First-principles data

## α-quartz SiO₂ (P3₂21), hydrogen in an interstitial position neighboring tin at the silicon position, charge 0, spin 1/2, about C1 symmetry, nucleus: H with 1 O at 0.97 Å, part of the defect, 2.72 Å from the atom with the most spin
PBEsol on HSE06 geometries results
isotropic hyperfine constant a of the ¹H nucleus: 0.31 MHz
¹H dipolar hyperfine coupling T (A∥ = a_iso + 2T): 1.56 MHz
net unpaired spin inside the atomic Voronoi polyhedron: 0.002 electrons

## 4H-SiC (P6₃mc), hydrogen in an interstitial position neighboring chlorine at the carbon position, 4H polytype, charge +1, spin 1/2, on the quasi-cubic site of C, about C1 symmetry, nucleus: H with 1 Si at 1.47 Å, part of the defect, 5.31 Å from the atom with the most spin
HSE06 hybrid DFT results
isotropic hyperfine constant a of the ¹H nucleus: 5.21 MHz
¹H dipolar hyperfine coupling T (A∥ = a_iso + 2T): 0.28 MHz
net unpaired spin inside the atomic Voronoi polyhedron: 0.002 electrons
integrated s spin density inside the atomic PAW sphere: 0.001 electrons

## Si₂N₂O (Cmc2₁), hydrogen in an interstitial position, charge 0, spin 1/2, about Cs symmetry, nucleus: H with 2 O at 2.34 to 2.44 Å and 2 N at 2.55 Å, part of the defect and with the most spin
r²SCAN on HSE06 geometries results
remark: this charge is never the stable one
isotropic hyperfine constant a of the ¹H nucleus: 1412 MHz
¹H dipolar hyperfine coupling T (A∥ = a_iso + 2T): -1.06 MHz
net unpaired spin inside the atomic Voronoi polyhedron: 0.837 electrons

## theta-Al₂O₃ (C2/m), hydrogen in an interstitial position, charge 0, spin 1/2, about Cs symmetry, nucleus: H with 1 O at 1.52 Å, part of the defect and with the most spin
PBEsol on HSE06 geometries results
remark: this charge is never the stable one
isotropic hyperfine constant a of the ¹H nucleus: 847 MHz
¹H dipolar hyperfine coupling T (A∥ = a_iso + 2T): 7.90 MHz
net unpaired spin inside the atomic Voronoi polyhedron: 0.499 electrons

## β-Si₃N₄, hydrogen in an interstitial position neighboring germanium at the silicon position, charge 0, spin 1/2, about Cs symmetry, nucleus: H with 1 N at 1.00 Å, part of the defect, 2.36 Å from the atom with the most spin
HSE06 hybrid DFT results
remark: this charge is never the stable one
isotropic hyperfine constant a of the ¹H nucleus: 0.24 MHz
¹H dipolar hyperfine coupling T (A∥ = a_iso + 2T): 1.58 MHz
net unpaired spin inside the atomic Voronoi polyhedron: 0.001 electrons